Calculated properties

| Compound | Case | Method | Remark | Final-state (screening) part of the Zn 2p3/2 shift (relative to the substrate's own line) [eV] |
|---|---|---|---|---|
| hydroxylated wurtzite ZnO(0001), with 5.6 bridging OH per nm² | surface Zn atom (bonded to 4 O, and to O of the adsorbate; 1.1 Å below the adsorbate-free surface's top heavy atom) beside intact adsorbed MoO2Cl2, coverage 0.92 per nm² | r2SCAN ΔSCF on r2SCAN+rVV10 geometries | its lab check passed, but had no case like this; the slab has an unscreened polarization field; partly dissociated, with a bond stretched by over 18%; a bond of the surface opens | 0.23 |